First-principles data

wurtzite GaN [P63mc], antisite nitrogen on the gallium sublattice (N_Ga), charge -2, spin 1, about C1 symmetry, nucleus: Ga with 4 N at 1.91 to 1.93 Å, 1.91 Å from the atom with the most spin by PBEsol on HSE06 geometries (remark: the state is in doubt; the ground state is unsure) -> ⁶⁹Ga quadrupole coupling constant 24.5 MHz, spin-up minus spin-down electron count in the atom's Voronoi cell 0.061 electrons